Calculated properties

diamond (carbon), H_C center, q = -1, spin moment 2 μB, H relaxed off-site, defect density 1e20 cm⁻³, without phonon-carrier scattering by PBEsol (partly with r²SCAN force constants) + T-matrix and Boltzmann transport (remark: the same calculation in r2SCAN missed its lab check on dopants that give free carriers; leaves out scattering by the defect's spin or reorientation; from a small supercell, whose images affect the defect strongly) → mean inverse phonon lifetime at 4 THz from the defect mass difference alone 0.036 ns⁻¹, mean inverse phonon lifetime at 6 THz from the defect mass difference alone 0.18 ns⁻¹, mean inverse phonon lifetime at 8 THz from the defect mass difference alone 0.54 ns⁻¹, mean inverse phonon lifetime at 12 THz from the defect mass difference alone 2.6 ns⁻¹, mean inverse phonon lifetime at 16 THz from the defect mass difference alone 9.2 ns⁻¹, mean inverse phonon lifetime at 24 THz from the defect mass difference alone 39 ns⁻¹
ZB indium monophosphide, Co_In center, defect charge -1, spin moment 3 μB, concentration 1·10²⁰ cm⁻³, neglecting scattering by free electrons and holes by r²SCAN + T-matrix and Boltzmann transport (remark: this method missed its lab check on dopants that give free carriers; leaves out scattering by the defect's spin or reorientation) → mean inverse phonon lifetime at 0.5 THz from the defect mass difference alone 0.012 ns⁻¹, mean inverse phonon lifetime at 1 THz from the defect mass difference alone 0.24 ns⁻¹, mean inverse phonon lifetime at 1.5 THz from the defect mass difference alone 1.9 ns⁻¹, mean inverse phonon lifetime at 2 THz from the defect mass difference alone 12 ns⁻¹, mean inverse phonon lifetime at 3 THz from the defect mass difference alone 65 ns⁻¹